compound  space group  case  theory  calculated electronic band gap [eV]
ordered Mg0.75Zn0.25O  Pmm2, #25  +1.5% (001) biaxial strain  HSE  3.56